- VAs₂O₆ [P-31m]: the spin-polarised Bethe-Salpeter equation (on G0W0's levels from HSE06) Edd (lowest exciton, BSE) 1.02 eV